Simulation summary

A neutral Pt-site vacancy (VPt) (site 3 of 5) in MnPt14Pd (space group P4/mmm) (32-atom cell) was studied in BEEF-vdW, where its density of states within about 0.4 eV of the Fermi level equals 1.356 states/eV per atom, its spin polarisation near the Fermi level equals 6.34 %, its net spin moment of the cell equals 8.619 μB and its largest spin moment on one atom equals 3.862 μB.